DFT results

Calculations on Mg2Cd3Se2S3 (space group Cm) with AM05 (remark: doubtful: it includes the strain energy of another functional's geometry) yield an energy of mixing from Mg2Cd3Se5 and Mg2Cd3S5 in the Cm structure of 3.279 meV/atom. Calculations on ordered Mg0.4Cd0.6Se0.6S0.4 (space group Cm) with HSE06 (remark: doubtful: it includes the strain energy of another functional's geometry) yield an energy of mixing from Mg2Cd3Se5 and Mg2Cd3S5 in the Cm structure of 5.926 meV/atom.